First-principles data

Crystal	System	Functional	Remark	Result
clean W(110)	surface W atom (bonded to 10 W, and to S of the adsorbate; 0.1 Å above the adsorbate-free surface's top heavy atom; one of 2 alike) beside intact adsorbed MeSH, coverage 0.88 per nm²	r²SCAN ΔSCF on r²SCAN+rVV10 geometries	its lab check passed, but had no case like this; at best metastable, as a reacted form is lower	binding energy E_b of the tungsten 4f7/2 level with respect to the Fermi energy after calibration to one experimental line 31.20 eV; W 4f7/2 CLS relative to the substrate component -0.20 eV; initial-state contribution to the W 4f7/2 core-level shift relative to the substrate peak -0.05 eV; W 4f7/2 core-level shift from the substrate line (final-state part only) -0.15 eV
amorphous HfO2 MIM capacitor with W(110) electrodes	W atom (bonded to 1 O at 2.12 Å and 10 W at 2.61 to 3.29 Å; in the electrode's outer plane) in a stack	PBEsol ΔSCF on r²SCAN geometries	atoms' shifts narrowly missed their lab check; one small model of the interface; the stack has a lower, rebuilt form	binding energy of the tungsten 4f7/2 core level from the Fermi energy, calibrated using one experimental line 31.27 eV; W 4f BE shift vs. the electrode-interior average 0.13 eV; W 4f XPS shift (initial-state part, referenced to the average peak position inside the electrode) 0.23 eV; total minus initial-state W 4f core-level shift, both referenced to the mean line inside the electrode -0.10 eV